Calculated properties

Pd-Pt-Ga compound PdPt5Ga2 in Pbam, #55; r²SCAN; unscreened plasma energy of the conduction electrons 3.93 eV; minimum unscreened ħω_p over polarizations 3.69 eV; lowest plasmon energy 21.11 eV; solar absorptance of an opaque sample 41 %; luminous transmittance T_lum for a 10 nm thin film 10 %; width of the energy range where the principal components of Re ε differ in sign 0.00 eV
Tl3Pm2YSe6 (thallium promethium yttrium selenide) in C2/m, #12; r²SCAN+rVV10 shifted to the HSE06 gap; long-wavelength refractive index 2.73; high-frequency dielectric constant 7.46; refractive index at 589 nm 3.00; optical birefringence (λ → ∞) 0.066; birefringence at 589 nm 0.086; optical absorption edge at 1 μm⁻¹ (direct transitions only) 2.72 eV
Ta-Ru-Rh compound Ta3RuRh2 in Imma, #74; r²SCAN; small-sphere absorption in water over the 400–700 nm range 9.7 μm²/μm³; small-sphere absorption in water over the 700–1350 nm range 6.1 μm²/μm³
Mg2RhIn in I-4m2; r²SCAN; ρλ along the worst axis 18.1 ×10⁻¹⁶ Ω m²